Calculated properties

At the PBEsol ΔSCF on r2SCAN+rVV10 geometries level, a surface N atom (bonded to 2 H and Si, and to Hf of the adsorbate; donating an H bond to N; 0.1 Å above the adsorbate-free surface's top heavy atom; one of 2 alike) beside the adsorbed product of the step N-HfCl(NH2)2* + NH3 → N-Hf(NH2)3* + HCl (earlier: HfCl4 binds at N-H and loses Cl as HCl, then NH3 replaces the grafted group's Cl with NH2, releasing HCl (twice)) on β-Si3N4(0001) with 6.0 NH2 and 6.0 NH per nm² (coverage 0.67 per nm²) (remark: its lab check passed, but had no case like this; the product may have lower forms) shows a core-level N 1s binding energy (from the vacuum level of the adsorbate-free surface, calibrated to one measured line) of 402.44 eV and a core-level N 1s binding-energy shift (relative to the substrate's own line) of 1.88 eV.
At the r2SCAN ΔSCF on r2SCAN+rVV10 geometries level, a surface N atom (bonded to H and Si, and to Hf of the adsorbate; accepting an H bond from N; level with the adsorbate-free surface's top heavy atom) beside the adsorbed product of the step N-H* + Hf(NEtMe)4 → N-Hf(NEtMe)3* + HNEtMe on low-cristobalite SiO₂(101) covered with NH₂ at an areal density of 4.9 nm⁻² (surface coverage 0.61 nm⁻²) (remark: its lab check passed, but had no case like this; one of several forms of this termination; the surface is metastable, as it has a lower form; the product may have lower forms) shows a core-level N 1s binding energy (from the vacuum level of the adsorbate-free surface, calibrated to one measured line) of 401.26 eV.
According to r2SCAN ΔSCF on r2SCAN+rVV10 geometries, an N atom (in C8H23N4Ti; bonded to 2 C and Ti) of reacted Ti(NMe2)4 (split into C8H23N4Ti (on W) and H (on W)) on clean W(110) (surface coverage 0.88 nm⁻²) (remark: its lab check passed, but had no case like this; other products may be lower; the hole is probably overscreened in this small cell; a charge-transfer final state, so the main line may lie higher) has a core-level N 1s binding energy (from the Fermi level, calibrated to one measured line) of 398.23 eV.
At the PBEsol ΔSCF on r2SCAN+rVV10 geometries level, an N atom (bonded to 2 C and Hf; one of 2 alike) of intact adsorbed Hf(NMe2)4 on Ru(0001), with a quarter layer of O in hcp hollows (2×2) (coverage 0.99 per nm²) (remark: its lab check passed, but had no case like this) shows a core-level N 1s binding energy (from the Fermi level, calibrated to one measured line) of 397.75 eV.
At the r2SCAN ΔSCF on r2SCAN+rVV10 geometries level, an N atom (in C6H18HfN3; bonded to 2 C and Hf) of the adsorbed product of the step Hf(NMe2)4 → Hf(NMe2)3* + NMe2* on bare AlN (101̄0) substrate (surface coverage 1.08 nm⁻²) (remark: its lab check passed, but had no case like this; the product may have lower forms) shows a core-level N 1s binding energy (from the vacuum level of the adsorbate-free surface, calibrated to one measured line) of 402.97 eV, a core-level N 1s binding-energy shift (relative to the substrate's own line) of 1.86 eV, an initial-state part of the N 1s shift (relative to the substrate's own line) of 1.45 eV and a final-state (screening) part of the N 1s shift (relative to the substrate's own line) of 0.41 eV.
At the r2SCAN ΔSCF on r2SCAN+rVV10 geometries level, an N atom (bonded to H and 2 C, and to Mo of the surface) of intact adsorbed imidazole on clean Mo(110) (surface coverage 0.89 nm⁻²) (remark: its lab check passed, but had no case like this) shows a core-level N 1s binding energy (from the Fermi level, calibrated to one measured line) of 399.73 eV.
At the r2SCAN ΔSCF on r2SCAN+rVV10 geometries level, an N atom (bonded to H and 2 Si, and to Si of the surface) of intact adsorbed SiMe3(NHSiMe3) on bare Si(100) slab with p(2×2) dimer buckling (surface coverage 0.85 nm⁻²) (remark: its lab check passed, but had no case like this; at best metastable, as a reacted form is lower) shows a core-level N 1s binding energy (from the vacuum level of the adsorbate-free surface, calibrated to one measured line) of 404.55 eV.
According to r2SCAN ΔSCF on r2SCAN+rVV10 geometries, an N atom (in C9H17N2Zr; bonded to 2 C and Zr, and to Zr of the surface; one of 2 alike) of the adsorbed product of the step O-H* + ZrCp(NMe2)3 → O-Zr(C5H5)(NMe2)2* + HNMe2 on hydroxylated m-ZrO₂(1̄11) at a bridging OH coverage of 4.5 nm⁻² (surface coverage 0.75 nm⁻²) (remark: its lab check passed, but had no case like this; the product may have lower forms) has a core-level N 1s binding energy (from the vacuum level of the adsorbate-free surface, calibrated to one measured line) of 402.61 eV.
At the PBEsol ΔSCF on r2SCAN+rVV10 geometries level, an N atom (bonded to 2 H and N) of intact adsorbed N2H4 on amorphous Al₂O₃ with 7.2 F atoms/nm² (surface coverage 0.90 nm⁻²) (remark: its lab check passed, but had no case like this; one small patch, and a learned potential made the glass; the surface is metastable, as it has a lower form) shows a core-level N 1s binding energy (from the vacuum level of the adsorbate-free surface, calibrated to one measured line) of 407.15 eV.
At the r2SCAN ΔSCF on r2SCAN+rVV10 geometries level, an N atom (in C2H6N; bonded to 2 C, and to 2 Pt of the surface) of the adsorbed product of the step SiMe3(NMe2) → SiMe3* + NMe2* on bare Pt(111) (coverage 0.94 per nm²) (remark: its lab check passed, but had no case like this; the program warned about the relaxation's electronic state; the product may have lower forms) shows a core-level N 1s binding energy (from the Fermi level, calibrated to one measured line) of 398.49 eV.
According to HSE06 ΔSCF on r2SCAN+rVV10 geometries, an N atom (in C9H24HfN3; bonded to 2 C and Hf, and to Hf of the surface) of the adsorbed product of the step O-H* + Hf(NEtMe)4 → O-Hf(NEtMe)3* + HNEtMe on hydroxylated monoclinic HfO2(001), with 7.6 bridging OH per nm² (coverage 0.95 per nm²) (remark: its lab check passed, but had no case like this; the product may have lower forms) has a core-level N 1s binding energy (from the vacuum level of the adsorbate-free surface, calibrated to one measured line) of 402.86 eV.
At the HSE06 ΔSCF on r2SCAN+rVV10 geometries level, an N atom (bonded to 2 C and Mo; one of 2 alike) of gaseous bis(tert-butylimido)bis(dimethylamido)molybdenum (Mo(NtBu)2(NMe2)2) (single molecule in vacuum) (remark: its lab check passed, but lacked some of these elements) shows a core-level N 1s binding energy (from the vacuum level, calibrated to one measured line) of 403.12 eV and a core-level N 1s binding-energy shift (relative to N bonded to 3 H in gaseous NH3) of -2.40 eV.
According to HSE06 ΔSCF on r2SCAN+rVV10 geometries, an N atom (bonded to O and F) of gaseous nitrosyl fluoride (FNO) (single molecule in vacuum) has a core-level N 1s binding energy (from the vacuum level, calibrated to one measured line) of 413.48 eV and a core-level N 1s binding-energy shift (relative to N bonded to 3 H in gaseous NH3) of 7.96 eV.
At the r2SCAN ΔSCF on r2SCAN+rVV10 geometries level, an N atom (bonded to N, and to Ir of the surface) of intact adsorbed N2 on Ir(111)-(2×2) with 0.25 ML of O in fcc sites (surface coverage 0.98 nm⁻²) shows a core-level N 1s binding energy (from the Fermi level, calibrated to one measured line) of 400.61 eV.
According to RPBE ΔSCF on r2SCAN+rVV10 geometries, an N atom (bonded to 3 H, and to Rh of the surface) of intact adsorbed NH3 on clean Rh(111) (surface coverage 1.01 nm⁻²) has a core-level N 1s binding energy (from the Fermi level, calibrated to one measured line) of 400.01 eV.
According to r2SCAN ΔSCF on r2SCAN+rVV10 geometries, an N atom (bonded to 2 C and Hf; one of 4 alike) of gaseous tetrakis(dimethylamido)hafnium (Hf(NMe2)4) (single molecule in vacuum) (remark: its lab check passed, but lacked some of these elements) has a core-level N 1s binding energy (from the vacuum level, calibrated to one measured line) of 402.96 eV, a core-level N 1s binding-energy shift (relative to N bonded to 3 H in gaseous NH3) of -2.56 eV, an initial-state part of the N 1s shift (relative to N bonded to 3 H in gaseous NH3) of -0.37 eV and a final-state (screening) part of the N 1s shift (relative to N bonded to 3 H in gaseous NH3) of -2.19 eV.